{"formula": "VMoC2", "sg": "P-3m1", "xc": "DFT-PBEsol", "density of electronic states g(E) within roughly 0.2 eV on either side of the Fermi level [states/eV per atom]": 0.720, "mean carrier speed at the Fermi energy [10⁵ m/s]": 3.102, "orientationally averaged unscreened plasma frequency [eV]": 5.002, "Drude ħω_p (ab-plane component) [eV]": 4.977, "intraband plasma frequency ωp (E ∥ c) [eV]": 5.053, "ρ0λ averaged over transport directions [10⁻¹⁶ Ω m²]": 7.353}
{"formula": "TaSi2C3", "sg": "Imm2", "case": "biaxial ε∥ = +1%, (001) plane", "xc": "rev-vdW-DF2", "cell parameter a [Å]": 2.814, "b-axis length [Å]": 3.119, "lattice parameter c [Å]": 16.04, "density [g/cm3]": 6.445, "mean NN distance [Å]": 1.830, "smallest first-neighbour distance of carbon [Å]": 1.647}
{"formula": "SnNb3", "sg": "Pm-3n", "case": "lattice fixed to that of Nb3Ge", "xc": "DFT (r2SCAN)", "density of electronic states g(E) within roughly 0.2 eV on either side of the Fermi level [states/eV per atom]": 1.290}
{"formula": "Zn2LiNa3S4", "sg": "Imm2", "case": "uniaxial strain ∥ [100]: +2.4%", "xc": "DFT-PBEsol", "volume [Å³ per atom]": 19.7}
{"formula": "NiCo2Si6", "sg": "Cmcm", "xc": "PBE+D2", "remark": "doubtful: it includes the strain energy of another functional's geometry", "formation enthalpy [eV/atom]": -0.46}
{"formula": "delta-MoN", "sg": "P6_3mc", "xc": "DFT (r2SCAN)", "cell parameter a [Å]": 5.749, "lattice parameter c [Å]": 5.640, "density [g/cm3]": 9.050, "mean NN distance [Å]": 2.143, "shortest Mo–X distance (X any atom) [Å]": 2.129, "measured": "a = 5.725, c = 5.608 Å (hexagonal, N superlattice); MoN (hexagonal): density = 9.2 g/cm³ (298 K)"}
{"formula": "Zn2Cd2S3Se", "sg": "P3m1", "case": "biaxial ε∥ = +1%, (0001) plane", "xc": "B3LYP", "calculated minimum vertical band gap [eV]": 2.196}
{"formula": "beta-SbO2", "case": "uniaxial strain ∥ [100]: -3%", "xc": "PET-OMAD-S+D3(BJ) (machine-learned potential)", "strain energy [meV atom⁻¹]": 8.286, "uniaxial tensile stress (negative in compression) [GPa]": -7.274}